Simulation summary

Compound; Symmetry; System; Method; ⟨σ∥⟩ (tension positive) [GPa]
tetragonal Ga3AgBa; No. 107; +2.4% (001) biaxial strain; r²SCAN+D3(BJ); 1.685